r²SCAN predicts that Hf2ScZr3 (space group P-62m) has an absolute value of the nuclear quadrupole coupling constant of hafnium of 763 MHz, a frequency of the uppermost Hf NQR line of 164 MHz, a principal component of the electric field gradient at the zirconium site of 5.58 ×10²¹ V/m², an asymmetry parameter of the electric field gradient at Zr of 0.01, an absolute value of the nuclear quadrupole coupling constant of zirconium of 23.7 MHz and a frequency of the uppermost Zr NQR line of 7.12 MHz. r²SCAN predicts that B15CaK7O30Y2 (space group R32) has a mean Bader atomic volume of potassium of 20.8 Å3, a mean Bader atomic volume of calcium of 12.5 Å3, a mean Bader atomic volume of yttrium of 12.7 Å3, a mean Bader atomic volume of boron of 1.6 Å3 and a mean Bader atomic volume of oxygen of 17.6 Å3. HSE gives AmO9Ra3Sc2 (space group P-3m1) a calculated minimum direct band gap of 1.66 eV. r2SCAN+rVV10 predicts that Cs2IrCl6 (space group Fm-3m) has an enthalpy of formation of -1.55 eV/atom. r²SCAN predicts that AgCu2In (space group Fm-3m) has a real part of the dielectric constant at a wavelength of 633 nm of -11 and an imaginary part of the dielectric function at 633 nm of 1.2. r²SCAN predicts that ClILa2O2 (space group P4mm) has a principal component of the electric field gradient at the oxygen site of -0.73 ×10²¹ V/m², an asymmetry parameter of the electric field gradient at O of 0.30, an absolute value of the nuclear quadrupole coupling constant of oxygen of 0.452 MHz, a frequency of the uppermost O NQR line of 0.133 MHz, a principal component of the electric field gradient at the iodine site of 4.32 ×10²¹ V/m² and an asymmetry parameter of the electric field gradient at I of 0.00. r²SCAN predicts that LaNi4Zn (space group P-6m2) has a width of the energy range where the principal components of Re ε differ in sign of 0.00 eV and a ⟨ε_2^inter⟩ (800–2500 nm) of 47. r²SCAN gives CuEuLaO4 (space group I4mm) an effective mass of conduction electrons within the a–b plane of 0.56 m_0. r²SCAN predicts that LaPd2PtSi (space group P4mm) has an electron occupation of the 5d subshell per platinum atom of 9.0, a centroid of the occupied Pt 5d PDOS (E_F = 0) of -3.81 eV, an electron occupation of the 3p subshell per silicon atom of 2.7 and a centroid of the occupied Si 3p PDOS (E_F = 0) of -3.96 eV. r²SCAN gives AmI3O9 (space group P2_1/c) an E above hull of 0.0 meV per atom, an energy of cohesion of 3.37 eV/atom, a mass density of 6.38 g/cm³ and an energy of formation including the spin-orbit interaction of -0.930 eV/atom. r²SCAN gives Nb6InSn (space group Pm-3) a lightness (L*) of 80, an a* coordinate in CIELAB color space of 3, a colour coordinate b* of 1 and a colour coordinate C* (CIELAB) of 3. r2SCAN+rVV10 predicts that BaCuScTe3 (space group Cmcm) has a C44 of 15.8 GPa, a C55 of 26.5 GPa and a C66 of 36.8 GPa. r²SCAN gives B4PuTc (space group Pbam) a highest spin moment in any atom-centred sphere of 4.18 Bohr magnetons and an E(best non-AM order) − E(best AM order) of -61 meV per magnetic atom. r²SCAN predicts that ErFMoO4 (space group P2_1/c) has a splitting of the top two valence bands of 0.02 eV. r²SCAN predicts that BiIn4Mg3 (space group C2/m) has an imaginary part of the interband dielectric function at 0.5 eV of 155, an imaginary part of the interband dielectric function at 0.75 eV of 88, an imaginary part of the interband dielectric function at 1 eV of 57, an imaginary part of the interband dielectric function at 1.25 eV of 43, an imaginary part of the interband dielectric function at 1.5 eV of 37 and an imaginary part of the interband dielectric function at 2 eV of 19. r2SCAN+rVV10 shifted to the HSE06 gap predicts that As2NPSr6 (space group P2_1/c) has a calculated absorption onset relative to the band gap of 0.11 eV, a photon energy at which the direct absorption coefficient reaches 10 μm⁻¹ of 2.39 eV, a coefficient of direct absorption for 589 nm light of 3.3 per μm and an ideal PCE at 0.5 μm absorber thickness (direct transitions only) of 27.8 %. r2SCAN + spin-orbit coupling predicts that C15H13ClN4O4 (space group P-1) has an energy separation of the spin-split valence bands of 0.00 meV, a spin-splitting parameter α of the valence band of 0.00 eV Å, a conduction-band spin splitting of 0.00 meV and a k-linear conduction-band spin-splitting coefficient of 0.00 eV Å. r²SCAN gives GaGeZr4 (space group I422) an electron occupation of the 4s subshell per germanium atom of 1.3, a centroid of the occupied Ge 4s PDOS (E_F = 0) of -8.73 eV, an electron occupation of the 4p subshell per germanium atom of 3.0 and a centroid of the occupied Ge 4p PDOS (E_F = 0) of -2.67 eV. r2SCAN shifted to the HSE06 gap gives LiCaRhF6 (space group P-31c) a refractive index n (λ → ∞) of 1.55, a clamped-ion dielectric permittivity ε(∞) of 2.41, a RI at 589 nm of 1.57, a birefringence in the long-wavelength limit of 0.013, an optical birefringence at 589 nm of 0.014 and an Abbe value of 59. r²SCAN predicts that Rh3Pt3Sn2 (space group Pmmm) has a width of the energy range where the principal components of Re ε differ in sign of 0.00 eV and a ⟨ε_2^inter⟩ (800–2500 nm) of 32. r²SCAN gives NiSc6Se5 (space group C2/m) a C44 of 55.2 GPa, a C55 of 55.0 GPa, a C66 of 50.9 GPa, a C15 of -7.4 GPa, a C25 of 7.1 GPa and a C35 of -1.6 GPa. r²SCAN predicts that As2HfNbTe2 (space group Imm2) has a real part of the dielectric constant at a wavelength of 633 nm of 13 and an imaginary part of the dielectric function at 633 nm of 13. r²SCAN predicts that Cu5RuZn6 (space group Immm) has a principal component of the electric field gradient at the ruthenium site of -2.72 ×10²¹ V/m², an asymmetry parameter of the electric field gradient at Ru of 0.61, an absolute value of the nuclear quadrupole coupling constant of ruthenium of 30.2 MHz and a frequency of the uppermost Ru NQR line of 8.53 MHz. r2SCAN + spin-orbit coupling gives Ca2Cs2O9Si3 (space group Pc) an energy separation of the spin-split valence bands of 2 meV and a conduction-band spin splitting of 0.00 meV.